Calculated properties

| Crystal | Symmetry | Case | Functional | Thermoelectric power (TEP) at 600 K with doping of 1e+18 per cubic centimetre [μV K⁻¹] | Thermoelectric power (TEP) at 600 K with doping of 1e+19 per cubic centimetre [μV K⁻¹] | Thermoelectric power (TEP) at 600 K with doping of 1e+20 per cubic centimetre [μV K⁻¹] | Thermoelectric power (TEP) at 600 K with doping of 1e+21 per cubic centimetre [μV K⁻¹] |
|---|---|---|---|---|---|---|---|
| orthorhombic TiP2S6 | #43 | conduction-band electrons | HSE06 + SOC | -753 | -555 | -356 | -158 |